ReTcTi in P4/mmm by r²SCAN => magnetization M 0.00 μ_B/atom
CsCl-type CsI in Pm-3m by r2SCAN+rVV10 => highest hole effective mass in any crystal direction 1.16 m0, separation ΔE between the top valence band and the next lower band at the hole band edge 0.89 eV, minimum interband spacing to the next-higher band over near-edge electron states 0.00 eV, minimum splitting between the top two valence bands near the VBM 0.00 eV, larger of the average electron and hole effective masses 1.16 m0, mean effective mass ratio max(m_e*, m_h*)/min(m_e*, m_h*) 2.09